DFT-PBEsol gives CaWO4 (I41/a) a lattice constant a of 5.234 Å, a cell length c of 11.25 Å, a crystal density of 6.205 g/cm^3, a mean nearest-neighbour distance of 1.904 Å and a mean nearest-neighbour (NN) distance of calcium for a coordination number of 8 of 2.436 Å. Experiment gives it a = 5.243, c = 11.376 Å (scheelite, single crystal, single-crystal X-ray diffraction) and a density of 6.01 g/cm³ (scheelite).